{"compound": "C10H5BrCl2N2", "space_group": "P21", "method": "r²SCAN+rVV10", "elastic stiffness C46 [GPa]": 0.8}